First-principles data

Formula  Space group  Case  Theory  Remark  Result
am-Ga2O3  -  O atom (bonded to 3 Ga; 3.26 Å from the defect) at an O vacancy with one H 2.6 Å away (charge -1; as H on metal; the missing O was bonded to 4 Ga; the metals nearest to the vacant site are Ga at 1.5 Å, Ga at 1.8 Å, Ga at 2.3 Å, Ga at 2.3 Å and Ga at 3.3 Å)  LAK on r2SCAN geometries  such values missed their lab check; a learned potential made the glass; metals trap two of the electrons  ¹⁷O quadrupole coupling constant (C_Q) 5.25 MHz
hydroxylated m-ZrO2(-111) at a bridging OH coverage of 4.5 nm⁻²  -  C atom (in C6H16HfN2; bonded to 3 H and N; one of 2 alike) of the adsorbed product of the step O-H* + O-Hf(NEtMe)3* → (O)2Hf(NEtMe)2* + HNEtMe (earlier: Hf(NEtMe)4 binds at O-H and loses NEtMe as HNEtMe), θ = 0.75 nm⁻²  PBEsol ΔSCF on r2SCAN+rVV10 geometries  its lab check passed, but had no case like this; the product may have lower forms  C 1s core-level binding energy (CLBE, from the surface's pre-adsorption vacuum level, aligned to one measured peak) 289.98 eV
a layer of atomic O on the stepped Rh(211) surface  -  9.9 O atoms/nm²  BEEF-vdW on rescaled rev-vdW-DF2 geometries  the same calculation in rev-vdW-DF2 missed its lab check on pure metals  average adsorption energy per O atom relative to H2O(g) − H2(g), negative if exothermic 0.78 eV
antipolar orthorhombic (Pbca) Hf0.5Zr0.5O2  -  clamped to the polar phase's (101) plane at -2% biaxial strain, in its own lowest orientation, one quasi-random Hf16Zr16O64 cell  DFT-LDA  not checked against measurements  energy relative to the polar orthorhombic Pca2_1 film -25.0 meV per formula unit
the product complex of the gas-phase ligand exchange GaH(C2H5)2 + BH3 → GaH2(C2H5) + BH2CH2CH3  -  singlet  r2SCAN-D4//ωB97X-D3(BJ)  not checked against measurements  enthalpy relative to the separated reactants at 298 K -164.1 kJ mol⁻¹
β-Si3N4(0001) with NH2 and NH coverages of 6.0 and 6.0 nm⁻²  -  band of the skeletal bend at C bonded to three C and Ru (mixed with the C-C stretch of CH2 bonded to two C; antisymmetric Ru-C stretch of CH bonded to two C and Ru; the lower in wavenumber of 2 such; one mode per cell) at the reacting site after the step N-H* + Ru(EtCp)(dmpd) → N-Ru(EtCp)* + Hdmpd (dmpd = 2,4-dimethylpentadienyl), 1.5 nm² surface cell  rev-vdW-DF2  not checked against measurements; the product may have lower forms  IIR per cell (E ⊥ surface) 0.2 km/mol
F–Si(100)(2×1) with one Si–F bond per dimer atom  -  C atom (bonded to 3 H and N; C-N 1.47 Å; one of 2 alike) of intact adsorbed ZrCp(NMe2)3, θ = 0.85 nm⁻²  PBEsol ΔSCF on r2SCAN+rVV10 geometries  its lab check passed, but had no case like this; at best metastable, as a reacted form is lower  C 1s core-level binding energy (CLBE, from the surface's pre-adsorption vacuum level, aligned to one measured peak) 291.21 eV
reaction SiF3-OHf(OH)3 + H3PO4 (aqueous Si–O cleavage, Hf silicate cluster model)  -  3 additional explicit H₂O, etchant at 1 mol L⁻¹, associative reaction path  ωB97M-V/SMD//B3LYP-D4  this method missed its lab check; includes the metal's uptake of water; the metal may hold too few waters; forms with a further bridge, which can be much lower, were left out  ΔGRC relative to isolated reactants (T = 25 °C) -63.2 kJ mol⁻¹; G_rel of the 1st TS (forming Si–O bond, 25 °C, zero at separated reactants) -38.3 kJ mol⁻¹; free energy of intermediate 1 (adduct) at 25 °C with respect to the separated reactants -62.0 kJ mol⁻¹; Gibbs free energy change from the isolated reactants to the second transition state (hydrogen transfer) at 25 °C -22.3 kJ mol⁻¹; Gibbs free energy of the second intermediate (adduct) relative to the separated reactants at 25 °C -42.2 kJ mol⁻¹; Gibbs free energy of TS3 (Si-O bond cleavage) relative to the separated reactants at 25 °C -8.9 kJ mol⁻¹
dissociation of adsorbed CH3C(C)O into adsorbed CH3CC and adsorbed O on Si-terminated MnP-type RhSi(011) (axes b < a < c) precovered with 15.2 Si atoms/nm²  -  supercell area of 1.58 nm²  r2SCAN+rVV10//rev-vdW-DF2  the same calculation in rev-vdW-DF2 missed its lab check on clean surfaces' barriers; the barrier may be too high, as the path starts above the reactants' lowest state; the surface itself rearranges; the clean surface was searched harder than the layer  change in apparent activation energy relative to the clean surface, both measured from the gas phase -0.77 eV
HfZrO4  Pc  complex formed by nitrogen incorporated on the oxygen sublattice and scandium incorporated on the hafnium sublattice, polar orthorhombic phase, Hf and Zr in alternate (001) planes, charge +1, spin 1/2, on the O site with 2 Hf and 1 Zr at a mean 2.11 Å, about C1 symmetry, nucleus: O with 2 Hf at 2.12 to 2.29 Å and 2 Zr at 2.16 to 2.19 Å, 2.52 Å from the atom with the most spin  HSE06 hybrid DFT  -  site-projected net spin of p character (PAW sphere) 0.012 electrons
the reactant complex of the gas-phase ligand exchange TiHF3 + BH3 → TiH2F2 + BH2F  -  singlet  ωB97X-D3(BJ)  -  boron–fluorine distance for the bond that the reaction forms 3.20 angstrom; B-F Mayer bond order (bond formed by the reaction) 0.00
(110) CuCl  -  reaction Cu* + Cl* → Cu vacancy + CuCl(g) at a top Cu atom (originally bonded to 3 Cl), 1.60 nm² supercell  r2SCAN+rVV10  not checked against measurements; the whole slab distorted, so it may not be the real surface  E_des of the etch product 3.05 eV
Ga-Zn-O in the amorphous phase (Ga:Zn at. ratio 1:2)  -  Zn atom (bonded to 4 O; 2.94 Å from the defect) at an O vacancy holding two H (charge +2; as one H on metal and a hydroxyl; the missing O was bonded to 1 Ga and 3 Zn; nearest metals Zn at 1.7 Å, Zn at 2.0 Å, Zn at 2.9 Å, Ga at 3.0 Å and Zn at 3.1 Å)  r2SCAN meta-GGA  not checked against measurements; a learned potential made the glass; includes a lasting rearrangement of the glass; without the cell's charged background, about 0.2 eV higher per unit of positive charge; with the core hole its sign may differ  Zn 1s XPS binding energy shift (initial-state approximation) referenced to the mean of all Zn sites in the defect-free film -0.07 eV; ΔEB(Zn 1s, initial state) with respect to the same site in the defect-free cell 0.06 eV
a-SiOₓ with x = 1.5 and one extra Ni atom  -  EF = (E_VBM + E_CBM)/2  HSE06 on r2SCAN geometries  not checked against measurements; the glass is a bond-switching model  charge state with the lowest formation energy 0.00 e
the gas-phase oxidative addition RhCl(CO)2 + HBr → RhHBrCl(CO)2  -  -  PW6B95-D3(BJ)//ωB97X-D3(BJ)  the same calculation in ωB97M-V missed its lab check on transition metals' reaction enthalpies  H(products) − H(reactants) at 298 K -49.6 kJ mol⁻¹
perovskite BaTiO3 with 6 Ba replaced by Nd and 6 Ti by Al in a supercell of 8 formula units  -  one quasi-random cell, stress-free, space group Ama2, pseudocubic axes a ≤ b ≤ c  DFT-LDA  not checked against measurements; includes local shifts around the defects  average polar shift of Ti in the a direction 0.000 angstrom; mean polar off-centring of titanium along the b axis 0.018 angstrom; mean Ti polar displacement ⟨uc⟩ 0.018 angstrom; polarization estimated from nominal ionic charges 1.0 μC/cm²
short-circuited Rh(110)/HfO2(100)/Rh(110) capacitor with a tetragonal (P42/nmc) film  -  d = 8 cation planes, strain-clamped to the polar phase, pseudocubic (pc) setting, in-plane 4-fold axis along the polar phase's long axis, fcc Rh coherently strained to it, sharp single-domain model  PBEsol with a finer k-mesh on r2SCAN+rVV10 geometries  not checked against measurements  E − E_polar for the same capacitor stack 73 meV per formula unit
InGaZnO4 (space group R3m) doped with 1.4×10²¹ cm⁻³ Ce on 11.1% of the Zn sites  -  Ga and Zn on separate crystal planes, periodically arranged neutral dopants, cell fixed to the undoped r2SCAN one, spin-orbit interaction omitted  HSE06 on r2SCAN geometries  not checked against measurements; unreliable, as the coarse k-mesh may polarize the carriers falsely  magnetic moment per dopant atom 1 Bohr magnetons; local magnetic moment of Ce 0.93 Bohr magnetons; spin moment on the atoms adjacent to Ce -0.02 Bohr magnetons
Ga-Zn-O in the amorphous phase (Ga:Zn at. ratio 5:1)  -  H atom (neighbours Ga at 1.69 Å (which has 3 O), Ga at 1.78 Å (4 O), Ga at 2.10 Å (3 O); nearest O at 2.46 and 2.48 Å) at an O vacancy holding one H (charge 0; as H on metal; the missing O was bonded to 3 Ga; nearest metals Ga at 1.6 Å, Ga at 1.7 Å, Ga at 2.3 Å, Ga at 3.3 Å and Ga at 3.4 Å)  r2SCAN meta-GGA  a learned potential made the glass; this form is never the stable one in HSE06  Ns↑ − Ns↓ in the atom's PAW sphere 0.069 electrons
gas-phase reaction IrCl3 + H2O2 → Ir(OOH)Cl2 + HCl  -  -  ωB97M-V//ωB97X-D3(BJ)  this method missed its lab check on activation energies; the saddle lies below the separated products; strong spin-orbit coupling is left out  activation enthalpy at 298 K relative to the separated reactants on the triplet surface -28.6 kJ mol⁻¹
aqueous cleavage of the Si-N bond of SiCl(OH)2-NHSiH3 (a cluster model of nitride with leftover Cl) by H3PO4 with H3O⁺  -  3 extra explicit H2O, [preassociated etchant] = 1 M, associative mechanism  r2SCAN-D4/SMD//B3LYP-D4  this method missed its lab check; ωB97M-V's Si-N barriers are far below those from measured etch rates  overall free-energy barrier ΔG‡ (25 °C, largest climb from the reactants or any earlier minimum) 37.9 kJ mol⁻¹; log10(k_Eyring/s⁻¹) per bond at 25 °C with 1 mol/L pre-associated etchant 6.2
fourth transition state in the aqueous oxidation of the Si-P bond of SiH2(OH)-PH2 (a cluster model of phosphorus-doped silicon) by H2SO5  -  3 further explicit waters, etchant at 1 mol/L, its parts already together, multistep oxidation; at this point: Si-P breaks  B3LYP-D4/C-PCM  -  length of the Si–P bond to the leaving group 2.851 angstrom; modulus of the imaginary frequency ωi 46 1/cm
Na segregated to the coincidence interface between Mo(001) and TiN(001)  -  solute coverage 1 atom per 0.79 nm², 8:9 coincidence cell, 45° rotation, TiN strained -0.7% and -0.7%  RPBE  not checked against measurements; an idealized interface, with no sites tried inside the TiN  segregation energy at the preferred site with respect to the substitutional position in bulk Mo (negative = exothermic) -1.72 eV
rutile SnO2  -  copper incorporated on the tin sublattice, total spin moment of 2 μB in the -1 charge state and 1 μB in the -2 charge state  HISS  such barriers missed their lab check, and real ones can be far lower  classical electron capture barrier at charge -1 from the configuration coordinate diagram 0.05 eV; Marcus barrier height for electron trapping at the defect with charge -1 0.06 eV; classical barrier for hole capture at charge state -2 (configuration-coordinate diagram) 0.94 eV; Marcus barrier for valence-band hole capture by the -2 charge state 0.72 eV